ErHf2Ga4 in No. 139 / MACE-MPA-0 (machine-learned potential) (remark: without LO-TO splitting) / highest Γ-point phonon frequency 197 cm-1